Simulation summary

| compound | symmetry | system | functional | result |
|---|---|---|---|---|
| Au2 Sn1 U1 | R$\bar{3}$m | point defect Ga$_{\mathrm{Sn}}$, 1 out of 8 | GGA-PBEsol | lattice parameter a 4.899 Å; unit-cell parameter c 11.97 Å; average distance from the dopant site to its 8 nearest neighbors 2.904 Å; relative variation of the volume per atom -0.864 % |
| Sc3CoIn | P63/mmc | (10-10) surface, 17.7 Å film | HSE | calculated band gap 0.00 eV |
| Mo1 Ni9 Ti2 | P4/mmm | point defect Fe$_{\mathrm{Ni}}$ (site 3 of 4), 1 out of 36 | GGA-PBEsol | substitution energy -0.28 eV |
| C4 Hf1 Zr3 | R$\bar{3}$m | point defect N$_{\mathrm{C}}$ (next to 6 Zr), 1 out of 16 | MACE-MPA-0 (machine-learned potential) | substitution energy -2.07 eV |